Calculated properties

- monoclinic Sn3P4O14 (space group P21/c): the study of doping limits (r2SCAN, against HSE06's band edges) p-type doping limit relative to the valence band maximum 1.22 eV
- Lu2Mo3O12 (space group C2/c): the study of doping limits (r2SCAN, against HSE06's band edges) p-type doping limit relative to the valence band maximum 2.45 eV, EC − EF at the n-type doping limit 0.078 eV
- Sn2O3 (space group P21/c): the study of doping limits (r2SCAN+rVV10, against HSE06's band edges) p-type doping limit relative to the valence band maximum 0.04 eV, EC − EF at the n-type doping limit -0.23 eV
- rhombohedral ZrMgO3 (space group R-3): the study of doping limits (r2SCAN, against HSE06's band edges) p-type doping limit relative to the valence band maximum 2.26 eV, EC − EF at the n-type doping limit 0.901 eV